amorphous SiO2 with 4.1×10¹⁴ OH/cm², reaction [C11H19O2]* + HfCp(NMe2)3 → NMe2* + [C11H19O2]Hf(C5H5)(NMe2)2 (HfCp(NMe2)3 = (cyclopentadienyl)tris(dimethylamido)hafnium) at a full inhibitor layer of 2,2,6,6-tetramethyl-3,5-heptanedione (enol) (bound by Hthd + OH* → C11H19O2* + H2O; 1.4 per nm²), in-plane cell area 1.45 nm² | ωB97M-V//r²SCAN+rVV10 (remark: not checked against measurements; from a constrained structure, not a true saddle; one patch of a glass that a learned potential made; the reference layer relaxed to a lower form; the slab has a lower form) | transition-state energy (relative to the separated reactants): 3.04 eV | activation barrier (from the adsorbed state): 4.12 eV
Hf_Mo with an adjacent Se vacancy in freestanding single-layer 2H-MoSe2 | rev-vdW-DF2 (remark: not checked against measurements) | formation energy when neutral (from hcp Hf, bcc Mo and solid Se): 2.15 eV
Li2Sb [No. 190], crystal structure from r2SCAN | LAK | product ρλ of resistivity and mean free path (constant mean free path, along a): 346 ×10⁻¹⁶ Ω m² | product ρλ of resistivity and mean free path (constant mean free path, along c): 22.0 ×10⁻¹⁶ Ω m² | product ρλ of resistivity and mean free path (constant mean free path, from the conductivity's mean over directions): 58.6 ×10⁻¹⁶ Ω m²
zincite (ZnO), Au-for-Zn substitution, relaxed off-site Au configuration, -1 charge state | r²SCAN | distance from Au to O (the nearest O among the neighbors of Au and of its starting site): 2.06 Å | stretching force constant between Au and O (the nearest O among the neighbors of Au and of its starting site): 11.0 eV/Å² | distance from Au to O (the 2nd nearest O among the neighbors of Au and of its starting site): 2.07 Å | stretching force constant between Au and O (the 2nd nearest O among the neighbors of Au and of its starting site): 10.3 eV/Å² | distance from Au to Zn (the nearest Zn among the neighbors of Au and of its starting site): 2.57 Å | stretching force constant between Au and Zn (the nearest Zn among the neighbors of Au and of its starting site): 4.4 eV/Å²
single Pt adatom at a triangular-microfacet step edge (B step) on the (111) face of Cu | transition-state theory on r²SCAN+rVV10 (remark: this method missed its lab check on barriers; the adatom is metastable, as it's lower once it enters or rearranges the surface; only a scale, as the barrier is under 3 kT) | rate per path of hopping on the terrace (25 °C): 2.3e+11 s⁻¹ | rate per path of hopping on the terrace (100 °C): 3.2e+11 s⁻¹ | rate per path of hopping on the terrace (250 °C): 4.7e+11 s⁻¹ | rate per path of hopping on the terrace (400 °C): 5.9e+11 s⁻¹
a-In–Ga–Zn–O with cation ratio In:Ga:Zn = 4:1:1, Ga atom (bonded to 4 O at 1.79 to 1.92 Å), defect-free quenched configuration #2 | r²SCAN with semicore states (remark: such values missed their lab check; a learned potential made the glass) | quadrupole coupling C_Q of ⁷¹Ga: 19.9 MHz
diamond cubic Si [No. 227], Sb–C complex (Sb_Si–C_i), charge 0, Cs symmetry, local vibrational mode: the highest of 3 | r²SCAN | isotope shift of the harmonic wavenumber (¹³C in place of ¹²C at the defect's C): -32.6 cm-1
gaseous RuO2(OH), name: hydroxodioxoruthenium | PBE0-D3(BJ)//ωB97X-D3(BJ) (remark: not checked against measurements) | adiabatic ionization energy: 10.08 eV | vertical electron affinity: 2.35 eV | adiabatic electron affinity: 2.72 eV | anion vertical detachment energy: 2.94 eV
gas-phase bond fission of IrO2H yielding IrO2 + H | B2GP-PLYP-D3(BJ)//ωB97X-D3(BJ) (remark: not checked against measurements) | bond dissociation energy at 0 K: 3.48 eV
freestanding (100)-oriented cubic fluorite CeO2 (Fm-3m) film 3 cation layers thick, clean surface | r²SCAN+rVV10 (remark: not checked against measurements) | surface energy (mean of both faces): 1.83 J/m² | energy relative to the bulk cubic (fluorite, Fm-3m) phase: 1124.0 meV per cation | magnitude of the difference between its faces' vacuum levels: 0.00 eV
gas-phase DEA channel SiH(OSiH3) + e⁻ → SiH + SiH3O⁻ | PBE0-D3(BJ)//ωB97X-D3(BJ) (remark: not checked against measurements) | thermochemical threshold energy at 0 K: 2.02 eV
dissociation of adsorbed NHNH into 2 adsorbed NH on Ir(111) | rev-vdW-DF2 (remark: not checked against measurements) | reaction energy (each species adsorbed separately): -1.52 eV